DFT results

PBEsol on rescaled r²SCAN geometries predicts that an isolated [100] wire in vacuum, 1.28 nm in diameter, of titanium aluminide (TiAl) (space group P4/mmm, #123) (hkl referred to the four-atom cell, 32 atoms/period (Al16Ti16)) (remark: not checked against measurements) has a formation energy per atom relative to the parent bulk crystal at 0 K of 0.708 eV atom⁻¹ and an effective surface energy γ_eff at 0 K (excess energy per nominal area) of 2.29 J/m2.

r2SCAN predicts that a free-standing 1.26 nm thick (100) film of Cu3Al (space group Pmmn) (with the a axis shorter than b, 6 atomic layers) (remark: not checked against measurements) has a formation energy per atom relative to the parent bulk crystal at 0 K of 0.178 eV atom⁻¹ and an effective surface energy γ_eff at 0 K (excess energy per nominal area) of 1.49 J/m2.